DFT results

[r²SCAN] rhombohedral ordered In0.5Ga0.5AlO3 [R3], uniaxial [0001] strain of -1%: theoretical direct band gap = 4.199 eV